Simulation summary

- KCN (No. 9): PBEsol shortest distance from N to its first shell of neighbours 1.177 Å, longest distance from N to its first shell of neighbours 1.177 Å
- C₁₀H₆N₂O₄ (No. 2): r2SCAN+D3(BJ) (remark: doubtful) shortest distance from N to its first shell of neighbours 1.223 Å, longest distance from N to its first shell of neighbours 1.228 Å
- Ga₂Al₂N₃P (No. 8): r2SCAN shortest distance from N to its first shell of neighbours 1.919 Å, longest distance from N to its first shell of neighbours 2.140 Å
- C₄H₈CuN₂O₄ (No. 14): HSE06+D3 shortest distance from N to its first shell of neighbours 1.018 Å, longest distance from N to its first shell of neighbours 1.021 Å